At the r2SCAN level, CaBiIrO6 (P-31c) shows a Ca 3d partial density of states at the Fermi level per eV per Ca atom of 0.025, a Bi 6s partial density of states at the Fermi level per eV per Bi atom of 0.10, a Bi 6p partial density of states at the Fermi level per eV per Bi atom of 0.033, an Ir 5d partial density of states at the Fermi level per eV per Ir atom of 0.76 and an O 2p partial density of states at the Fermi level per eV per O atom of 0.26.